{"compound": "Cs3CoF6", "space_group": "Fm-3m, No. 225", "method": "GGA-PBE", "remark": "not the ground state", "net spin moment [Bohr magnetons per atom]": 0.40}